Compound	Space group	Method	Lowest Γ-point phonon frequency excluding acoustic modes (imaginary reported as negative) [cm-1]	Isotropic average of the lattice thermal conductivity tensor at 300 K [W m⁻¹ K⁻¹]	Lattice thermal conductivity perpendicular to the c axis at 300 K [W m⁻¹ K⁻¹]	Lattice thermal conductivity parallel to c (300 K) [W m⁻¹ K⁻¹]	Average κL at 300 K (isotopically pure) [W m⁻¹ K⁻¹]
GaAl3N4	P-4m2	PBEsol	181.5	114.6	137.3	68.99	118.7